According to r²SCAN+rVV10//rev-vdW-DF2, CH₂CHCH/IrSi(011), Si-terminated, axes b < a < c (remark: the same calculation in rev-vdW-DF2 missed its lab check) has a formation energy referenced to gas-phase CH₄ and H₂ of 2.49 eV.

At the RPBE//r²SCAN+rVV10 level, the reaction HCl(g) → HCl(surface, split or whole) on Si(110), with one H on each top Si atom, after adsorbing 1.6 HCl per nm² (1.25 nm² cell) (remark: r2SCAN+rVV10 missed its lab check on metals; a rebuilt layer, which a real surface needn't reach) shows a mean energy change of the reaction on going from zero to this coverage of -0.28 eV and an average ΔE of reaction over the coverage range from 0.8 per nm² to the present coverage of -0.54 eV.

According to ωB97M-V//PBE0-D3(BJ), the gas-phase reaction CF3CHO → CF3 + HCO (remark: not checked against measurements) has an enthalpy change for the reaction at 298 K of 348.5 kJ/mol.

At the LAK on r²SCAN geometries level, an H atom (neighbours Zn at 1.86 Å (which has 4 O), In at 1.97 Å (4 O); nearest O at 2.81 and 2.84 Å) at an O vacancy holding one H (charge +1; as H on metal; the missing O was bonded to 2 In and 2 Zn; nearest metals Zn at 1.8 Å, In at 2.2 Å, Zn at 2.6 Å, In at 3.1 Å and Ga at 3.1 Å) in amorphous indium gallium zinc oxide with an atomic ratio of In:Ga:Zn = 3:1:1 (remark: such values missed their lab check, which had only other elements; a learned potential made the glass) shows a ²H quadrupole coupling constant C_Q of 0.047 MHz and a ηQ of 0.07.

According to LC-ωPBE-D3(BJ)/SMD//B3LYP-D4, the aqueous cleavage of the P-O bond of PO(OH)2-OSi(OH)3 (a cluster model of phosphosilicate glass) by water (helped by H3PO4) (extra explicit waters: 3, etchant: 1 M, mechanism: associative) (remark: this method missed its lab check) has a Gibbs energy of activation at 25 °C taken as the largest increase from the reactants or any preceding minimum of 102.0 kJ/mol and a per-bond log10 TST rate (rate in s⁻¹) for 1 M etchant at T = 25 °C of -5.1.

At the r²SCAN+rVV10 level, ZrCp(NMe2)3 adsorbed on bare α-Al2O3(0001) (adsorbed without dissociation, 0.73/nm²) (remark: partly dissociated, with a bond stretched by over 18%; at best metastable, as a reacted form is lower in r2SCAN+rVV10) shows a deformation energy of the surface of 2.19 eV, a distortion energy of the adsorbate, E_dist,ads of 5.52 eV, an adsorbate-surface interaction energy E_int at the adsorbed geometry of -11.94 eV and a non-local dispersion part of the adsorption energy of -1.12 eV.

According to HISS, N on O's site in amorphous InGaZnO4 (cooled at 270 K/ps) (at an O site originally bonded to Zn at 1.89 Å, Zn at 1.95 Å, Zn at 2.10 Å, In at 2.17 Å) (remark: a learned potential made the glass; not checked against measurements, and a related check on crystals missed; a single hole may be bound too weakly; one site in one model) has an effective correlation energy U of -0.33 eV.

At the DD-PBE0 on HSE06 geometries level, a N-site vacancy neighboring substitutional Mg on the Ga site in wurtzite GaN (charge +1, spin 1/2, about Cs symmetry, nucleus: Ga with 4 N at 1.93 to 1.98 Å, 3.06 Å from the atom with the most spin, mean of 2 alike, the higher in isotropic coupling's size of 2 such) (remark: this charge is never the stable one; rough, as it's sensitive to the k-mesh; the isotropic part lacks core polarization) shows a ⁶⁹Ga isotropic hyperfine coupling of 26.4 MHz and a dipolar hyperfine coupling T(⁶⁹Ga) (A∥ = A_iso + 2T) of 1.72 MHz.

According to r²SCAN + Boltzmann transport with a constant mean free path, Ru₉Zn₇Sb₈ (Fm3̄m, No. 225) (r²SCAN geometry) (remark: this method missed its lab check; the mean Hall coefficient's sign depends on the scattering that is assumed; the bands' parts of the mean Hall coefficient nearly cancel, so unequal scattering could change even its sign) has a normal Hall coefficient at 295 K (low field, negative for n-type conduction) of 3.01 ×10⁻¹⁰ m³/C.

According to optB88-vdW//r²SCAN+rVV10, the reaction O-H* + Ru(tmm)(CO)3 → O-Ru(CO)3(tmm·H)* (Ru(tmm)(CO)3 = tricarbonyl(trimethylenemethane)ruthenium) at a full inhibitor layer of trimethoxy(propyl)silane (bound by Si(nPr)(OMe)3 + H* → SiC5H13O2* + CH4O; 2.0 per nm²) on amorphous TiO₂ surface with an OH density of 4.1 nm⁻² (1.46 nm² supercell) (remark: not checked against measurements; one patch of a glass that a learned potential made) has an ETS relative to the separated reactants of 1.11 eV, an energy barrier with respect to the adsorbed state of 1.99 eV, a change in transition-state energy due to the inhibitor (inhibited − uninhibited, most favorable site on each) of 1.01 eV and a ΔEr for forming the adsorbed products from the non-interacting reactants of -0.46 eV.

According to LC-ωPBE-D3(BJ)/SMD//B3LYP-D4 with no outer waters, the aqueous conversion of [Mn(NH3)2(OH)(H2O)2]⁺ (trigonal bipyramidal, sextet) to [Mn(NH3)2(OH)(H2O)]⁺ (tetrahedral, sextet) (atom balance closed with H2O(liq)) (remark: not checked against measurements) has a Gibbs energy change under standard-state conditions at 25 °C of -8.7 kJ/mol.

At the r²SCAN on PBEsol geometries level, randomly located silicon vacancy defects (V_Si) in RhSi (Pnma, No. 62) (defect-to-lattice-site ratio 6.0:100, corresponding to 12% of the silicon positions) (remark: a cell changed shape, which a film might not allow) shows a density of states at the Fermi level of 0.35 states/(eV atom).